Computed values

an O vacancy near the interface of amorphous Al2O3 on amorphous SiO2, 4.4 Å into the amorphous Al2O3 from interface 1, at a site bonded to 3 Al | r2SCAN (remark: one site in one model; includes a wider rearrangement of the stack; not converged with the cell's size; a lower structure may be missing; the same calculation in HSE06 missed its lab check) | effective correlation energy U (charge +1): -0.21 eV
a-Al$_2$O$_3$ slab with 7.2 surface OH per nm², reaction C3H9Si* + H2 → C3H10Si + H* at a full inhibitor layer of (diethylamino)trimethylsilane (bound by SiMe3(NEt2) + H* → SiC3H9* + C4H11N; 2.7 per nm²), cell footprint 1.11 nm² | r2SCAN+rVV10 (remark: this method missed its lab check on layers' densities and losses; one patch of a glass that a learned potential made; the slab has a lower form) | activation barrier (from the adsorbed state): 2.19 eV | transition-state energy (relative to the separated reactants): 2.14 eV | reaction energy (from the separated reactants to the adsorbed products): 1.06 eV | reaction energy (from the separated reactants to the separated products): 1.42 eV | desorption energy of the gaseous product: 0.36 eV
1 ML pseudomorphic Ag/Ru(0001) | r2SCAN+rVV10 (remark: the added element's arrangement is assumed) | d-band centre of top-layer Ag relative to the Fermi level: -4.62 eV
a regular Si-Si bond with added 2 F near the interface of SiO2 on Si(001) (model 2), 1.9 Å into the Si from interface 1 | HSE06 (remark: one site in one model) | net spin moment (charge state 0): 0.00 μB
the reaction CHCN* → CH* + CN* on Si-terminated CoSi2(111) | rev-vdW-DF2 (remark: not checked against measurements) | reaction energy (each species adsorbed separately): 0.85 eV
amorphous indium gallium zinc oxide with an atomic ratio of In:Ga:Zn = 4:2:3, In atom (bonded to 4 O; 2.86 Å from the defect) at an O vacancy holding one H (charge -1; as H on metal; the missing O was bonded to 1 In, 1 Ga and 1 Zn; nearest metals Zn at 1.8 Å, In at 1.8 Å, In at 2.8 Å, In at 2.9 Å and Ga at 3.1 Å) | r2SCAN (remark: not checked against measurements; a learned potential made the glass; metals trap two of the electrons, and in HSE06 such forms are almost never as stable as charge +1; without the cell's charged background, about 0.2 eV higher per unit of positive charge; with the core hole its sign may differ) | initial-state In 1s binding-energy shift (relative to its element's mean in the defect-free film): 0.32 eV | initial-state In 1s binding-energy shift (relative to the same atom without the defect): -0.04 eV
α-cristobalite SiO2(101) with 4.9 single silanols per nm², band of the C-C stretch of CH bonded to two C and Hf (mixed with the rock of CH3 bonded to N; skeletal bend at Hf bonded to five C, two N and O; the lower in wavenumber of 2 such; one mode per cell) at the reacting site before the step O-Hf(C5H5)(NMe2)2* → O-HfH(C5H5)(NMe2)* + MeN=CH2 (earlier: HfCp(NMe2)3 binds at O-H and loses NMe2 as HNMe2), 1.6 nm² cell | rev-vdW-DF2 (remark: not checked against measurements) | infrared intensity (per cell, field normal to the surface): 0.6 km/mol
monoclinic ZrO$_2$ of space group P21/c doped with Al (12.5% of cation sites) and Ge (6.25% of cation sites), compensated by vacancies on 3.12% of O sites, zero pressure, one Zr$_{26}$Al$_4$Ge$_2$O$_{62}$ SQS | LDA (remark: not checked against measurements; the polar phase is strongly distorted) | energy relative to the polar Pca21 phase: -79.8 meV per formula unit
Pd2Si [P-62m], H trapped at a vacancy of Si, the lowest of the inequivalent Si sites, H next to 3 Pd, including the vacancy's formation, H taken from H2 gas, removed Si referred to the pure element | r2SCAN (remark: not checked against measurements) | solution energy (without zero-point energy): 2.26 eV | solution energy (with zero-point energy): 2.27 eV
Rh–ligand bond breaking in Rh(CH$_3$C(CH$_2$)CH$_3$)(CO)$_2$* to produce Rh(CO)$_2$* + CH$_3$C(CH$_2$)CH$_3$* on the Al/Rh-terminated RhAl(110) slab | r2SCAN+rVV10//rev-vdW-DF2 (remark: this method puts whole depositions too far uphill) | reaction energy (each species adsorbed separately): 0.14 eV
W(110) clean surface, reaction MoCl4* → MoCl3* + Cl* (further dissociation; following MoCl5 → MoCl4* + Cl*; the grafted Mo is bonded to four W of the surface), cell cross-section 1.13 nm² parallel to the surface | rev-vdW-DF2//r2SCAN+rVV10 (remark: not checked against measurements; a structure isn't fully relaxed) | reaction energy: 0.05 eV
Si(001)-2×1 with H termination, reaction GeCl2(g) + H* → GeHCl2* (insertion in a surface bond) at a surface Si atom, calculated in a cell of 2.36 square nanometers | rev-vdW-DF2//r2SCAN+rVV10 (remark: not checked against measurements) | activation barrier (from the adsorbed state): 1.19 eV | transition-state energy (relative to the separated reactants): 0.62 eV | reverse barrier: 1.38 eV | overall barrier (largest rise from any state to a later one): 1.19 eV
a-Si$_3$N$_4$ with 4.3 NH$_2$/nm² and 4.3 NH/nm², bis(cyclopentadienyl)dihydridomolybdenum adsorbed on a full inhibitor layer of acetylacetone (enol) (bound by Hacac + NH2* → C5H7O2* + NH3; 3.4 per nm²), less one molecule per cell,, cell footprint 1.16 nm² | transition-state theory on rev-vdW-DF2//r2SCAN+rVV10 (remark: not checked against measurements; one patch of a glass that a learned potential made; the slab has a lower form; with estimated vibrations) | Arrhenius activation energy of molecular desorption (250 °C): 0.55 eV | log10 of the rate constant of molecular desorption in s⁻¹ (150 °C): 10.4 | log10 of the rate constant of molecular desorption in s⁻¹ (250 °C): 11.7 | log10 of the rate constant of molecular desorption in s⁻¹ (350 °C): 12.5
GaN with dual cation substitution by Mg (8.33%) and Si (8.33%) in the layered-hexagonal (h-BN-type) phase, layers held planar, zero pressure, one Ga$_{40}$Mg$_4$Si$_4$N$_{48}$ SQS | r2SCAN+rVV10 | mean Bader charge of Ga: 1.70 e | mean Bader charge of Mg: 1.71 e | mean Bader charge of Si: 3.12 e | mean Bader charge of N: -1.82 e
aqueous-phase scission of the Si-O linkage by HF with H$_3$O⁺ in the Si(OSiH$_3$)(CH$_3$)$_2$-OSiH$_3$ cluster representing a low-κ organosilicate dielectric, direct mechanism with no adduct intermediate, 3 additional explicit waters, preformed etchant complex at 1 mol/L | ωB97M-V/SMD//B3LYP-D4 (remark: this method missed its lab check; the change with temperature is unreliable) | Gibbs energy barrier at 80 °C (largest rise from the reactants or any minimum reached first): 88.6 kJ/mol | log10 of the Eyring rate per bond in s⁻¹ (80 °C, 1 mol/L of preassociated etchant): -0.2
rocksalt magnesium oxide, point defect Ag$_\text{Mg}$, net charge -1 e | HSE06 (partly with r2SCAN force constants) + T-matrix (remark: not checked against measurements; the defect's scattering is probably a little low; a weak resonance can come from the cell's size) | resonant phonon-scattering frequency: 3.3 THz
clean amorphous HfO$_2$ surface, etch step *HfF3 + HF(g) → *HfF3-F + H (on 1 O) (HF splitting its H-F bond; once the site has reacted with 3 HF), simulation cell with a 1.19 nm² cross-section parallel to the surface | RPBE//r2SCAN+rVV10 (remark: not checked against measurements; a higher saddle may lie on the way; a lower path may exist; one patch of a glass that a learned potential made) | activation barrier (from the adsorbed state): 0.83 eV | transition-state energy (relative to the separated reactants): 0.54 eV
a-AlOF, ligand transfer F* + TiCl4 → Cl* + TiFCl3, which hands Cl to a top Al atom (originally bonded to 4 F and 2 O), simulation cell with a 1.39 nm² cross-section parallel to the surface | ωB97M-V//r2SCAN+rVV10 (remark: r2SCAN+rVV10 missed its lab check on barriers; a higher saddle may lie on the way; a lower path may exist; one site of one small amorphous model; the barrier may be largely the molecule's release from another site; the product has a lower form; the starting site has a lower form) | overall barrier (largest rise from any state to a later one, desorption included): 2.62 eV
CH$_3$CH(CH$_3$)CH$_3$ on the Al-terminated (110) surface of Al$_3$Ta | optB88-vdW//rev-vdW-DF2 (remark: the same calculation in rev-vdW-DF2 missed its lab check on binding energies) | harmonic free energy of adsorption at 10 Pa (200 °C): 0.66 eV | harmonic free energy of adsorption at 10 Pa (300 °C): 0.88 eV | harmonic free energy of adsorption at 10 Pa (400 °C): 1.09 eV
AlIr [Pm-3m], freestanding 0.64 nm thick membrane with (110) surface orientation, made, thickness: 3 atomic layers, adsorbate: F (ordered, top side only), coverage: 7.9 atoms/nm² | RPBE on rescaled r2SCAN geometries (remark: not checked against measurements) | adsorption energy per F atom (against ½ F2, negative if bound, without zero-point energy): -3.14 eV
anti-aligned van der Waals bilayer of SnS$_2$ with an AbC bottom layer and a CbA top layer, layers pressed together at 1 GPa, registry given from bottom to top, anions as capital letters | r2SCAN+rVV10 (remark: not checked against measurements) | energy (enthalpy) relative to AbC AcB stacking: 123.76 meV per unit cell | interlayer spacing between the facing atomic planes: 3.582 Å
(Ca, Si)-codoped w-GaN with Ca on 12.5% and Si on 12.5% of cation sites, no applied stress, one SQS realization with cell contents Ga$_{36}$Ca$_6$Si$_6$N$_{48}$, uniformly poled (one domain) | HSE06 (remark: the same calculation in r2SCAN+rVV10 missed its lab check) | piezoelectric constant d33: 3.6 pm/V | piezoelectric constant d31: -1.7 pm/V | piezoelectric constant d15: -3.6 pm/V | piezoelectric constant d33,f of a clamped film (along c): 2.56 pm/V
nickel disilicide [Fm-3m], freestanding 4.04 nm thick membrane with (111) surface orientation, made, 39 atomic layers thick, terminated on each side by Si 0.78 Å above the next Ni plane before relaxation, current in the [10-1] direction at 300 K | RPBE on rescaled r2SCAN geometries (remark: not checked against measurements) | ballistic conductance per width (Fermi level shifted by -0.2 eV): 23.2 G₀/nm | ballistic conductance per width (Fermi level shifted by -0.1 eV): 24.9 G₀/nm | ballistic conductance per width (Fermi level shifted by +0.1 eV): 28.5 G₀/nm | ballistic conductance per width (Fermi level shifted by +0.2 eV): 29.9 G₀/nm
product complex of the gas-phase reaction SiCl3(CH2CH2CH3) + Si(OH)3(Si(OH)3) → Si(OH)3(SiCl2(CH2CH2CH3)) + SiCl(OH)3, singlet; second reactant: a molecular model of an oxygen vacancy, which is an Si-Si bond; surface modeled: silica | ωB97X-D3(BJ) | Si-Cl distance (bond that the reaction breaks): 4.40 Å | Si-Cl Mayer bond order (bond that the reaction breaks): 0.00 | Si-Si distance (bond that the reaction breaks): 4.12 Å | Si-Si Mayer bond order (bond that the reaction breaks): 0.00 | Si-Si distance (bond that the reaction forms): 2.33 Å | Si-Si Mayer bond order (bond that the reaction forms): 0.88
clean Mo(110) surface, surface Mo atom (bonded to 10 Mo, and to 2 F and N of the adsorbate; 0.1 Å above the adsorbate-free surface's top heavy atom) beside reacted NF3 (split into N (on Mo) and 3 × F (on Mo)), adsorbed at a surface density of 0.89 × 10¹⁴ per cm² | r2SCAN ΔSCF on r2SCAN+rVV10 geometries (remark: its lab check passed, but had no case like this; other products may be lower) | core-level Mo 3d5/2 binding energy (from the Fermi level, calibrated to one measured line): 228.14 eV | core-level Mo 3d5/2 binding-energy shift (relative to the substrate's own line): 0.24 eV | initial-state part of the Mo 3d5/2 shift (relative to the substrate's own line): 0.51 eV | final-state (screening) part of the Mo 3d5/2 shift (relative to the substrate's own line): -0.27 eV
SiClI3 adsorbed on Co/Si-terminated CoSi(100) | rev-vdW-DF2 (remark: an adsorbate has partly split) | zero-point energy change on adsorption: -0.01 eV | net Bader charge on the adsorbate: -0.43 e | work function change on adsorption (one adsorbate per 1.17 nm²): 0.33 eV | highest harmonic wavenumber of the adsorbate: 477 cm-1
gaseous HfO, name: hafnium monoxide | PBE0-D3(BJ)//ωB97X-D3(BJ) (remark: not checked against measurements; includes a large, rough spin-orbit shift) | vertical electron affinity: 0.67 eV | adiabatic electron affinity: 0.70 eV | anion vertical detachment energy: 0.82 eV
the reaction cyclo[CH(SiI2)CHCHCHCH]* → (Cp)* + SiI2* on Si-terminated TaSi2(10-12) | r2SCAN+rVV10//rev-vdW-DF2 (remark: not checked against measurements) | reaction energy (each species adsorbed separately): 0.43 eV
the gas-phase reaction TiCp(NMe2)3 + H2O → TiCp(NMe2)2(OH) + HNMe2 | ωB97M(2)//PBE0-D3(BJ) (remark: not checked against measurements) | reaction enthalpy at 298 K: -47.5 kJ/mol
gas-phase dissociative ionization e⁻ + SiCl3(NHtBu) → SiCl3 + NHtBu⁺ (rearranged) + 2 e⁻ | B2GP-PLYP-D3(BJ)//ωB97X-D3(BJ) (remark: not checked against measurements) | thermochemical threshold energy at 0 K: 9.39 eV
dissociative (e,2e) ionization of gas-phase LaCl$_3$(PH$_3$) to PH$_3$⁺ and neutral LaCl$_3$ | B2GP-PLYP-D3(BJ)//ωB97X-D3(BJ) (remark: not checked against measurements) | thermochemical threshold energy at 0 K: 10.49 eV
elementary step Nb(CH$_3$)$_2$* + * → Nb(CH$_3$)* + CH$_3$* on Si-terminated NbSi$_2$(10-12) | RPBE//rev-vdW-DF2 (remark: this method puts whole depositions too far uphill; a bond is so stretched that an adsorbate may be little more than its pieces) | reaction energy (each species adsorbed separately): -0.61 eV